a free-standing (001) film of 8 cation layers cut from tetragonal (P42/nmc) HfO2 (indexed on a 3.6 × 3.6 × 5.2 Å cell, with 2 H2O taken up on each face per 25 Å² cell) was studied in one-shot HSE06 on r2SCAN+rVV10 orbitals and geometries (remark: not checked against measurements), where its energy of the crystal that it was cut from relative to the bulk monoclinic (P21/c) phase equals 155.5 meV per cation.
CHC(C)C* dissociation into CHCC* and C* on Ru(10-15) was studied in r2SCAN+rVV10//rev-vdW-DF2 (remark: the same calculation in rev-vdW-DF2 missed its lab check), where its activation barrier from the adsorbed reactant equals 0.68 eV.
fluorite-type H2Sc was studied in rev-vdW-DF2 (remark: not checked against measurements), where its harmonic free energy of formation at 200 °C (from solid Sc and H2 gas at 1 bar) equals -0.481 eV/atom, its harmonic free energy of formation at 300 °C (from solid Sc and H2 gas at 1 bar) equals -0.431 eV/atom and its harmonic free energy of formation at 400 °C (from solid Sc and H2 gas at 1 bar) equals -0.382 eV/atom.
The etch step (*O)Si(OH)3 + H2O(g) + NH3(g) → *OH + NH3(g) + Si(OH)4(g) (H2O breaking the last Si-O back bond, with NH3 as the proton's relay; once the site has reacted with 2 H2O) on α-cristobalite SiO2(101) slab terminated by 4.9 single Si–OH groups per nm² of surface (1.63 nm² slab model) was studied in HSE06-D3(BJ)//r2SCAN+rVV10 with a ωB97M-V cluster correction (remark: not checked against measurements), where its co-adsorption energy of both molecules before reaction (negative if bound) equals -1.22 eV, its reaction energy (from the separated reactants to the separated products) equals 0.71 eV, its reaction energy (from the separated reactants to the adsorbed products, before desorption) equals -0.85 eV and its desorption energy of both gaseous products equals 1.56 eV.